Calculated properties

When Tl2CO3 [C2/m, No. 12] (+3% isotropic strain within the (010) plane) is calculated with r2SCAN, the elastic strain energy is 3.355 meV per atom and the half-trace of the in-plane stress tensor (compression negative) is 1.189 GPa.